We ran the study of adsorption in HSE06+D4 (starting from r²SCAN's structures) on monoclinic Zr4N3(3 1 -1) surface (#12) and found that its adsorption energy of CO by HSE06+D4 is -3.90 eV. When Sc2Ge2O7 (Fd-3m) is calculated with DD-r²SCANH with spin-orbit coupling, the excess of the least direct gap over the band gap by DD-r2SCANH is 0.11 eV. We ran Boltzmann equation in PET-MAD, on a structure that the potential relaxed and DFT didn't on pyrochlore Y2Ge2O7 (#227) (temperature: 300) and found that its mean lattice thermal conductivity at 300 K by the Boltzmann equation in a learned potential is 8.47 W/(m K), its lattice thermal conductivity in its best direction at 300 K by the Boltzmann equation in a learned potential is 8.47 W/(m K), its lattice thermal conductivity in its worst direction at 300 K by the Boltzmann equation in a learned potential is 8.47 W/(m K), its ratio of the best direction's lattice thermal conductivity to the worst's at 300 K by the Boltzmann equation in a learned potential is 1.00, its mean lattice thermal conductivity with one isotope of each element at 300 K by the Boltzmann equation in a learned potential is 8.51 W/(m K) and its mean width of the phonons, as a share of their frequency, at 300 K by the Boltzmann equation in a learned potential is 1.88 %. We ran r²SCAN+rVV10 on trigonal CuYTe2 (#156) and found that its density is 6.10 g/cm³ and its cohesive energy is 4.42 eV/atom.